SevenNet-l3i5 (machine-learned potential) gives the Rh1 V4(010) surface [C2/m] (4.1 Å slab) a surface energy γ of 2.14 J m-2.
WC predicts that a (0001)-oriented surface of palladium (Pd) [R-3m] (20.4 Å slab) (remark: doubtful: it includes the strain energy of another functional's geometry) has a surface energy γ of 1.62 J m-2. When Pd (fcc, Fm-3m) is measured, the mean surface energy is 2.1 J/m².
vdW-DF gives the Ag1 Au1 Hf1(110) surface [P4/mmm] (7.5 Å slab) (remark: doubtful: it includes the strain energy of another functional's geometry) a surface energy γ of 1.28 J m-2.
SevenNet-l3i5 (machine-learned potential) predicts that the La1 Rh1 Sn1(10-10) surface [P-62m] (19.3 Å slab) has a surface energy γ of 0.71 J m-2.
MACE-MPA-0+D3(BJ) (machine-learned potential) predicts that the Hg2 O3 Zn1(100) surface [Cmc2$_1$] (15.8 Å slab) has a surface energy γ of 0.57 J m-2.
PET-OMAD-S (machine-learned potential) gives the β-tungsten diphosphide(100) surface (6.3 Å slab) a surface energy γ of 2.43 J m-2.
r2SCAN gives the Co2 Ge2 Lu1(100) surface [I4/mmm] (7.7 Å slab) a surface energy γ of 2.02 J m-2.
PBEsol gives the Cu1 Ru4 Zr5(101) surface [P4/mmm] (12.6 Å slab) a surface energy γ of 2.63 J m-2.
r2SCAN+SOC predicts that the (110) surface of Y4RuCu3 [P4/mmm] (9.6 Å film) (remark: doubtful: it includes the strain energy of another functional's geometry) has a surface energy γ of 1.25 J m-2.
LDA predicts that the Mg1 Sc1 Zn3(001) surface [Cmcm] (8.7 Å slab) (remark: doubtful: it includes the strain energy of another functional's geometry) has a surface energy γ of 1.49 J m-2.
r2SCAN gives the Bi1 N2 U2(101) surface [I4/mmm] (11.0 Å slab) a surface energy γ of 1.06 J m-2.
vdW-DF-cx gives the Al1 Nb1 Ru3 Ti1(010) surface [Amm2] (4.3 Å slab) (remark: doubtful: it includes the strain energy of another functional's geometry) a surface energy γ of 2.86 J m-2.
HSE06 gives the (110) surface of Ta3Mo3C4 [P4mm] (4.4 Å film) (remark: doubtful: it includes the strain energy of another functional's geometry) a surface energy γ of 1.80 J m-2.
HSE06 predicts that the Mo2 Ta1 W1(010) surface [Immm] (4.5 Å slab) (remark: doubtful: it includes the strain energy of another functional's geometry) has a surface energy γ of 3.24 J m-2.
r2SCAN gives a (001)-oriented surface of tolovkite (IrSbS) (12.1 Å slab) a surface energy γ of 1.25 J m-2.
r2SCAN+rVV10 predicts that the Ir1 Ni4 Sc5(101) surface [P4/mmm] (9.2 Å slab) has a surface energy γ of 2.28 J m-2.
PET-MAD-S 1.6 (machine-learned potential) predicts that the Ir1 Si1 Sr1(001) surface [P2$_1$3] (12.9 Å slab) has a surface energy γ of 1.27 J m-2.
r2SCAN gives the (110) surface of Zr3In2Al [P4/mmm] (4.4 Å film) a surface energy γ of 1.46 J m-2.
PET-MAD-S 1.6 (machine-learned potential) predicts that the Ba1 Ca4 Sr2(11-20) surface [P3m1] (8.0 Å slab) has a surface energy γ of 0.46 J m-2.
LDA gives the Ag4 Au1 In1(100) surface [Cmmm] (8.2 Å slab) (remark: doubtful: it includes the strain energy of another functional's geometry) a surface energy γ of 1.41 J m-2.
PBEsol gives the La2 O5 Re1(100) surface [I4/m] (8.9 Å slab) a surface energy γ of 1.18 J m-2.
MS-PBEl predicts that a (10-10)-oriented surface of discandium carbide (Sc$_2$C) [P-3m1] (8.5 Å slab) (remark: doubtful: it includes the strain energy of another functional's geometry) has a surface energy γ of 1.56 J m-2.
HISS gives the N3 V4(100) surface [I4/mmm] (6.1 Å slab) (remark: doubtful: it includes the strain energy of another functional's geometry) a surface energy γ of 1.70 J m-2.
PBEsol gives the Mo1 O4 Ta1(100) surface [Cmmm] (10.4 Å slab) a surface energy γ of 1.07 J m-2.
LDA predicts that the Ni1 Si1 Zr1(11-20) surface [P6$_3$mc] (4.0 Å slab) (remark: doubtful: it includes the strain energy of another functional's geometry) has a surface energy γ of 2.54 J m-2.
PET-OMat-S (machine-learned potential) predicts that the Cu1 La1 Sr1 Te3(010) surface [P2$_1$/m] (6.6 Å slab) has a surface energy γ of 0.53 J m-2.
HISS gives the Cu3 Ni4 Zn1(100) surface [I4/mmm] (5.9 Å slab) (remark: doubtful: it includes the strain energy of another functional's geometry) a surface energy γ of 1.79 J m-2.
HSE06 gives the O6 Si2 Zr1(001) surface [C2/c] (5.1 Å slab) a surface energy γ of 1.60 J m-2.
HSE06 gives the Ga2 Mn3 Zn2(100) surface [C2/m] (13.4 Å slab) (remark: doubtful: it includes the strain energy of another functional's geometry) a surface energy γ of 1.20 J m-2.
MACE-MPA-0 (machine-learned potential) gives the Br1 Cu1 O2(11-20) surface [R-3m] (6.3 Å slab) a surface energy γ of 0.24 J m-2.
PET-OMat-S (machine-learned potential) gives the C1 Mo1 N2 Nb3(010) surface [Immm] (10.9 Å slab) a surface energy γ of 1.43 J m-2.
r2SCAN+SOC gives the Ba1 Mg3(110) surface [Fm-3m] (5.5 Å slab) (remark: doubtful: it includes the strain energy of another functional's geometry) a surface energy γ of 0.44 J m-2.